DFT results

We ran r²SCAN on La8CoNiPt2 (P2/m) and found that its saturation magnetisation μ_0M_s is 0.024 T and its spin polarization of the density of states at the Fermi level is 4 %.
When Pd3SbO8 (R-3m, rhombohedral) is calculated with r²SCAN, the saturation magnetisation μ_0M_s is 0.058 T and the spin polarization of the density of states at the Fermi level is 40 %.
We ran r²SCAN on Sc5ZrIn3 (P63/mcm) and found that its saturation magnetisation μ_0M_s is 0.089 T and its spin polarization of the density of states at the Fermi level is 73 %.
When Ni2Pd2Pt5 (C2/m, monoclinic) is calculated with r²SCAN, the saturation magnetisation μ_0M_s is 0.35 T and the spin polarization of the density of states at the Fermi level is -28 %.